First-principles data

Experimentally, the (110) surface of InSb (F-43m) has an ionisation energy of 4.77 eV (single crystal, (110) face, photoelectric threshold).
Q: What does HSE06 give for a (110) slab of indium monoantimonide (InSb) (14.1 Å film)?
A: The E_vac − E_VBM is 4.9 eV.

Q: What does HSE06 give for a (010) slab of MgSc₂GeO₆ (P2₁/c, #14) (8.0 Å film)?
A: The E_vac − E_VBM is 7.3 eV.

Q: What does HSE06 give for a (112̄0) slab of Al₂CTe (R3m, #160) (5.4 Å film) (remark: doubtful: the step to a band edge, which was taken from another method's bands, may not hold here)?
A: The E_vac − E_VBM is 4.8 eV.

Task: estimate the HSE06+D3(BJ) result for a (112̄0) slab of wurtzite lithium chloride (11.8 Å film).
Answer: E_vac − E_VBM 8.6 eV